r²SCAN predicts that the (111) face of triclinic Gd4Zr3O12 [P-1] (O termination above O and O) has an E_surf of 0.96 J m⁻².